Simulation summary

Cu2GeHgSTe3 (space group Cm) / HSE06 hybrid DFT / computed minimum direct energy gap: 0.50 eV
Nb3Au (space group Pm-3n) / r2SCAN meta-GGA (remark: the magnetic order is undecided) / highest magnetic moment on any atom: 0.14 Bohr magnetons / μ_0M_s: 0.11 T / magnitude of the spin polarisation of the Fermi-level density of states: 14 % / E(lowest non-FM order) − E(FM): 2 meV per magnetic atom